crystal; space group; functional; volume per atom [Å³/atom]
CdSiN2; Pna21; r2SCAN meta-GGA; 11.8
FeRh5Al6; Immm; r2SCAN meta-GGA; 12.9
Rb4AuI3; Cmmm; r2SCAN+rVV10; 46.7
In5Bi2Te; Cm; r2SCAN+rVV10; 29.1